compound, symmetry, theory, heat of formation [eV/atom]
Sc3Co2In4, "P-6, hexagonal", r2SCAN, -0.4